Simulation summary

titanium iron ruthenium silicide (Ti3FeRu5Si3) [Imm2] was studied in r2SCAN+rVV10, where its energy of formation equals -0.89 eV per atom.

scandium aluminum gallium oxide (Sc6AlGaO) [F-43m] was studied in SevenNet-0 (machine-learned potential), where its energy of formation equals -1.01 eV per atom.

Within r²SCAN, intermetallic HfNb3In2 [P1] is found to have an energy of formation of -0.07 eV per atom.

intermetallic Ta4CoRu7Al4 [P-43m] was studied in HSE (remark: doubtful: it includes the strain energy of another functional's geometry), where its energy of formation equals -0.95 eV per atom.

Within r²SCAN, strontium titanium antimonide (SrTiSb2) [R-3m] is found to have an energy of formation of -0.81 eV per atom.

intermetallic NbW2Rh3Al6 [Cmmm] was studied in GGA-PBEsol, where its energy of formation equals -0.53 eV per atom.

Mg8Sb3AsN2 [Amm2] was studied in GGA-PBEsol, where its energy of formation equals -0.54 eV per atom.

Within WC, intermetallic Mn4GaAl5 [C2/m] (remark: doubtful: it includes the strain energy of another functional's geometry) is found to have an energy of formation of -0.16 eV per atom.

Within HSE, intermetallic Nb2Ru [I4/mmm] (remark: doubtful: it includes the strain energy of another functional's geometry) is found to have an energy of formation of -0.31 eV per atom.

Within r2SCAN+SOC, intermetallic MgZrAg [P4/nmm] (remark: doubtful: it includes the strain energy of another functional's geometry) is found to have an energy of formation of -0.14 eV per atom.

Within MACE-MPA-0 (machine-learned potential), intermetallic CoNiCu2 [P-6m2] is found to have an energy of formation of 0.08 eV per atom.

intermetallic Rh4CoGa5 [P4/mmm] was studied in GGA-PBEsol, where its energy of formation equals -0.63 eV per atom.

Within GGA-PBEsol, Hg6Zn3Cd3Se4Te8 [C2] is found to have an energy of formation of -0.31 eV per atom.

nickel tin antimonide (Ni8Sn2Sb) [Immm] was studied in r2SCAN+rVV10, where its energy of formation equals -0.11 eV per atom.

Within r2SCAN+rVV10, MnNi4Ge6 [I-42m] (remark: doubtful: it includes the strain energy of another functional's geometry) is found to have an energy of formation of -0.10 eV per atom.

platinum germanide (PtGe2) [Fm-3m] was studied in HSE (remark: doubtful: it includes the strain energy of another functional's geometry), where its energy of formation equals -0.37 eV per atom.

Within LDA, intermetallic Y6Au5Sn [Cmmm] (remark: doubtful: it includes the strain energy of another functional's geometry) is found to have an energy of formation of -0.88 eV per atom.

Within GGA-PBEsol, La3Si2CO9F3 [Amm2] is found to have an energy of formation of -3.02 eV per atom.

Within r²SCAN, Sc2SiGeO7 [Imma] is found to have an energy of formation of -3.11 eV per atom.

Within GGA-PBEsol, cadmium mercury selenide (Cd4HgSe5) [I-4m2] is found to have an energy of formation of -0.49 eV per atom.

Within r²SCAN, Si4C3Ge [Pmc2_1] is found to have an energy of formation of 0.02 eV per atom.

Au3Al3Se5S [Cm] was studied in r2SCAN+SOC, where its energy of formation equals -0.65 eV per atom.

gold silver indium antimonide (Au2AgInSb) [P3m1] was studied in MS-PBEl (remark: doubtful: it includes the strain energy of another functional's geometry), where its energy of formation equals -0.08 eV per atom.

Within r2SCAN+SOC, InB3N4 [P3m1] (remark: doubtful: it includes the strain energy of another functional's geometry) is found to have an energy of formation of -0.35 eV per atom.

Within MS1, intermetallic NiCu2Zn3 [P4/mmm] (remark: doubtful: it includes the strain energy of another functional's geometry) is found to have an energy of formation of -0.14 eV per atom.

Within PET-OMat-S (machine-learned potential), Sc3Mn2IrSn3 [Amm2] is found to have an energy of formation of -0.46 eV per atom.

intermetallic Ta6Al7 [R-3m] was studied in GGA-PBEsol, where its energy of formation equals -0.24 eV per atom.

A sheet of Sn3TeSe8 [R-3m] (thickness 1 layer) was studied in rVV10, where its energy of formation equals -0.11 eV per atom.

Within r2SCAN+D3(BJ), a sheet of tantalum selenide (TaSe2) [Cmce] (thickness 1 layer) is found to have an energy of formation of -0.83 eV per atom.

Within GGA-PBEsol, Au5Ag6In3 [P3m1] is found to have an energy of formation of 0.02 eV per atom.

Within GGA-PBEsol, intermetallic TiNb2Zn6 [P6/mmm] is found to have an energy of formation of -0.10 eV per atom.

intermetallic UOs2 [P6_3/mmc] was studied in BEEF-vdW (remark: doubtful: it includes the strain energy of another functional's geometry), where its energy of formation equals -0.15 eV per atom.